Computed values

Q: What does PBEsol give for a single Mo adatom on Rh(111) with a quarter monolayer of Cl (remark: it has partly or wholly broken a bond of the surface; the added element's arrangement is assumed)?
A: The shortest distance to an Rh atom at the transition state of the lowest-barrier hop is 2.25 Å, the zTS − z_top(clean) for the lowest-barrier hop is -0.12 Å, the q_Bader at the saddle point of the easiest hop is 1.08 e and the adatom local spin magnetic moment, magnitude, by Hirshfeld analysis at the saddle of the minimum-barrier hop is 0.00 μ_B.